[MACE-MPA-0 (machine-learned potential)] Sc4Ag2MgCu intermetallic in Amm2, no. 38, periodic 1/1 multilayer: Debye temperature from elastic wave velocities = 295.3 K
[PBEsol] NaLiTa2O6 in R3, 2 + 2 superlattice: ΔE_f = -2.71 eV/atom